First-principles data

r²SCAN+rVV10 predicts that Cs₃Tl₃CaCl₈ in R-3m has a zz component of the Ca electric-field-gradient tensor in its principal axis system of 0.27 ×10²¹ V/m², an asymmetry parameter of the electric field gradient at Ca of 0.00, a Ca quadrupolar coupling magnitude of 0.265 MHz and a frequency of the uppermost Ca NQR line of 0.057 MHz.

DFT-r2SCAN gives BaLaNi₂ in Amm2 a zz component of the Ba electric-field-gradient tensor in its principal axis system of 6.29 ×10²¹ V/m², an asymmetry parameter of the electric field gradient at Ba of 0.87, a Ba quadrupolar coupling magnitude of 35.9 MHz, a frequency of the uppermost Ba NQR line of 20.1 MHz, a zz component of the La electric-field-gradient tensor in its principal axis system of 11.3 ×10²¹ V/m² and an asymmetry parameter of the electric field gradient at La of 0.42.